C12H22O4Pb (space group No. 2) was studied in r2SCAN+rVV10, where its single-crystal elastic constant C44 equals 5.2 GPa, its single-crystal elastic constant C55 equals 9.2 GPa, its single-crystal elastic constant C66 equals 4.2 GPa, its single-crystal elastic constant C14 equals 0.4 GPa, its single-crystal elastic constant C15 equals -1.3 GPa and its single-crystal elastic constant C16 equals -0.8 GPa.
La3RuGe (space group Pm) was studied in r2SCAN meta-GGA, where its density of states at the Fermi level equals 0.63 per eV per atom.